Computed values

Task: estimate the r2SCAN+rVV10 result for the band of the Si-O stretch of OH bonded to Hf and Si (one mode per cell) at the reacting site before the step O-H* + O-HfCl3* → (O)2HfCl2* + HCl (earlier: HfCl4 binds at O-H and loses Cl as HCl) on amorphous SiO2 with 4.1 OH per nm² (1.5 nm² cell) (remark: such values missed their lab check in r2SCAN+rVV10; one small patch, and a learned potential made the glass).
Answer: wave number (harmonic) 846 cm⁻¹